{"formula": "trigonal In3Sn2", "sg": "P-3m1", "xc": "MACE-MPA-0 (machine-learned potential)", "bulk modulus [GPa]": 32}
{"formula": "trigonal Cd4Zn4S7Se", "sg": "P3m1", "xc": "PET-OMat-S (machine-learned potential)", "bulk modulus [GPa]": 57}
{"formula": "orthorhombic Y2HfN", "sg": "Immm", "xc": "PET-OMat-S (machine-learned potential)", "bulk modulus [GPa]": 76}
{"formula": "monoclinic Sn2SiGe3", "sg": "Cm", "xc": "PET-MAD-S 1.6 (machine-learned potential)", "bulk modulus [GPa]": 56}
{"formula": "rhombohedral RbAuF6", "sg": "R-3m", "xc": "optPBE-vdW", "bulk modulus [GPa]": 22}
{"formula": "orthorhombic BAl3P2As2", "sg": "Pmm2", "xc": "PET-OMat-S (machine-learned potential)", "bulk modulus [GPa]": 85}
{"formula": "orthorhombic Cd4S2SeTe", "sg": "Amm2", "xc": "DFT-PBEsol", "bulk modulus [GPa]": 53}
{"formula": "orthorhombic Y2ZrIn2", "sg": "Immm", "xc": "SevenNet-l3i5 (machine-learned potential)", "remark": "doubtful: it relaxed to a cell whose proportions differ from the given one's by over 8%", "bulk modulus [GPa]": 65}
{"formula": "trigonal Pb3Sn3S2Se4", "sg": "P-3m1", "xc": "SG4", "bulk modulus [GPa]": 58}
{"formula": "Ga5PSb4", "sg": "R3m", "xc": "DFT-PBEsol", "bulk modulus [GPa]": 56}
{"formula": "cubic LiMgCuSn", "sg": "F-43m", "xc": "DFT-HSE06", "bulk modulus [GPa]": 60}
{"formula": "NbPt2", "sg": "Fd-3m", "xc": "MACE-MPA-0 (machine-learned potential)", "bulk modulus [GPa]": 214}
{"formula": "antiperovskite Mg3NBi", "xc": "PET-OMat-S+D3(BJ) (machine-learned potential)", "bulk modulus [GPa]": 79}
{"formula": "rhombohedral LaCaPtAl", "sg": "R3m", "xc": "DFT-PBEsol", "bulk modulus [GPa]": 26}
{"formula": "monoclinic Ca3Mg3Ag2Au4", "sg": "Cm", "xc": "DFT-PBEsol", "bulk modulus [GPa]": 41}
{"formula": "trigonal Sr2SH2", "sg": "P-3m1", "xc": "PET-OMAD-S (machine-learned potential)", "bulk modulus [GPa]": 41}
{"formula": "cubic NbIrCo4", "sg": "F-43m", "xc": "DFT-PBEsol", "bulk modulus [GPa]": 249}
{"formula": "tetragonal Fe8Al", "sg": "I4/mmm", "xc": "DFT-PBEsol", "bulk modulus [GPa]": 211}
{"formula": "cubic VRuAs", "sg": "F-43m", "xc": "PET-OMAD-S (machine-learned potential)", "bulk modulus [GPa]": 181}
{"formula": "tetragonal BaCrNiAs2", "sg": "I-4m2", "xc": "PET-OMat-S (machine-learned potential)", "bulk modulus [GPa]": 60}
{"formula": "tetragonal BaCuGe3", "sg": "I4mm", "xc": "DFT-PBEsol", "bulk modulus [GPa]": 70}
{"formula": "Li2MgZnAs2", "sg": "P-4m2", "xc": "DFT-PBEsol", "bulk modulus [GPa]": 54}
{"formula": "tetragonal V2SiSb3", "sg": "P-4m2", "xc": "DFT-PBEsol", "bulk modulus [GPa]": 118}
{"formula": "monoclinic HgZn3Se2Te2", "sg": "Cm", "xc": "Stillinger-Weber (force field)", "bulk modulus [GPa]": 62}
{"formula": "trigonal Sr2ZnAs2", "sg": "P3m1", "xc": "vdW-DF-cx", "bulk modulus [GPa]": 40}
{"formula": "trigonal Ca3SSe2", "sg": "P-3m1", "xc": "MACE-MPA-0+D3(BJ) (machine-learned potential)", "bulk modulus [GPa]": 56}
{"formula": "TaPd2Al", "sg": "P4/mmm", "xc": "DFT-HSE06", "bulk modulus [GPa]": 195}
{"formula": "cubic K2PdH6", "sg": "Fm-3m", "xc": "DFT (LDA)", "bulk modulus [GPa]": 20}
{"formula": "orthorhombic CaBiO2I", "sg": "Cmcm", "xc": "DFT-PBEsol", "bulk modulus [GPa]": 45}
{"formula": "trigonal Hf2Sn3S4Se6", "sg": "P3m1", "xc": "rVV10", "bulk modulus [GPa]": 36}
{"formula": "hexagonal TiPtGe", "sg": "P-6m2", "xc": "DFT-PBEsol", "bulk modulus [GPa]": 186}
{"formula": "Li2CdSnBr6", "sg": "R3", "xc": "DFT-PBEsol", "bulk modulus [GPa]": 26}